Task: estimate the DFT (PBEsol) result for neutral nitrogen on the carbon site (N(C)) in Ti2CN (R-3m) (supercell size: 28 atoms, reference: pure elements).
Answer: formation enthalpy -1.95 eV